We ran mBEEF on KLi2SbS4 (No. 121) and found that its formation energy is -1.03 eV atom⁻¹.

When MgIn2SiO6 (R-3) is calculated with DFT (PBEsol), the formation energy is -2.19 eV atom⁻¹.

When Zn2CdHgS3Se (No. 6) is calculated with DFT (r2SCAN), the formation energy is -0.72 eV atom⁻¹.

When Ru2AgGa4 (No. 139) is calculated with AM05, the formation energy is -0.14 eV atom⁻¹.

We ran DFT (PBEsol) on Sc3GaAl2N6 (No. 156) and found that its formation energy is -1.39 eV atom⁻¹.

When SrS2 (No. 71) is calculated with RPA@r²SCAN, the formation energy is -1.69 eV atom⁻¹.

We ran DFT (PBEsol) on WMoGe4 (No. 12) and found that its formation energy is -0.14 eV atom⁻¹.

When Sr2Zn2Al (Immm) is calculated with MS-B86bl, the formation energy is -0.19 eV atom⁻¹.

We ran DFT (r2SCAN) on La6Ti3O2 (I4/mmm) and found that its formation energy is -0.66 eV atom⁻¹.

We ran DFT (PBEsol) on Co2AlGa2 (P-3m1) and found that its formation energy is -0.35 eV atom⁻¹.

We ran LAK on BaBeSbH (No. 156) and found that its formation energy is -0.66 eV atom⁻¹.

We ran r²SCAN+rVV10 on MgHgSeTe (No. 156) (remark: doubtful: it includes the strain energy of another functional's geometry) and found that its formation energy is -0.68 eV atom⁻¹.